Calculated properties

crystal  symmetry  method  E_form [eV per atom]  experimental value
SrPdAu  Imma  r²SCAN  -0.71  -
LiCd₂GaS₄  #121  r²SCAN  -1.00  -
WTeSe  #164  r2SCAN+rVV10  -0.30  -
AlCl₃  #12  r2SCAN+rVV10  -1.78  AlCl3 (hexagonal): formation enthalpy -704.2 kJ/mol (298 K)